Simulation summary

BF3 adsorbed on fluorinated monoclinic ZrO2(-111), with 18.0 F per nm², coverage 0.75 per nm², intact
functional: ωB97M-V//r2SCAN+rVV10
remark: not checked against measurements; the surface is metastable, as it has a lower form; a bond of the surface opens
Ead (negative values indicate attraction to the surface): -0.63 eV

AlH3(N(CH3)3) adsorbed on Rh(111) precovered with 1.9 acac per nm², 1.57 nm² cell, acac: acetylacetonate
functional: r2SCAN+rVV10//rev-vdW-DF2
remark: the same calculation in rev-vdW-DF2 missed its lab check on clean surfaces; it may split as it lands; the slab's lower magnetic state isn't used
adsorption energy, with more negative values meaning stronger binding: -4.24 eV